orthorhombic CuAsSe (#62) by DFT-HSE06 => theoretical least direct gap 0.25 eV, theoretical band gap with spin-orbit coupling 0.09 eV, density 5.53 g/cm³, energy above competing phases -41 meV/atom [experimental value: CuAsSe (Pbcn): density = 5.5 g/cm³ (single crystal, measured density)]
tetragonal Ti5Sn3O16 (#115) by r2SCAN+U => magnetic moment 0.0 μB/atom
Ga2SbP (I-42d), temperature: 300 by r2SCAN+rVV10 => lattice thermal conductivity along c at 300 K by the Boltzmann equation in r2SCAN 25.35 W/(m K)
K2CuVSe2S2 (C2/c), temperature: 300 by DFT-r2SCAN => lattice thermal conductivity along c at 300 K by the Boltzmann equation in r2SCAN 0.51 W/(m K)
RuBO3 (R-3c) by DFT-r2SCAN => shear modulus 96 GPa, Young's modulus 253 GPa
Bi3SiS6 (Cmc21) by r2SCAN+rVV10 => formation energy -0.4 eV/atom
tetragonal Lu5Y5Ni4Pt4Au2Sn2Bi4Sb4 (#82) by DFT-r2SCAN => shear modulus 51 GPa
hexagonal MgBeAl3B7 (#187) by DFT-r2SCAN => magnetic moment 0.0 μB/atom
double perovskite Bi2NiMnO6 (#14) by r2SCAN+U => bulk modulus 143 GPa
GdVO4 (I41/amd), (310) surface by DFT-r2SCAN => surface energy 0.8 J/m2
tetragonal TaV2O6 (#76) by r2SCAN+U => magnetic moment 0.3 μB/atom
Pt2B (P42/mnm) by DFT-r2SCAN => density 16.60 g/cm³, energy above competing phases 76 meV/atom, cohesive energy 6.06 eV/atom, states at Fermi level 0.30 per eV per atom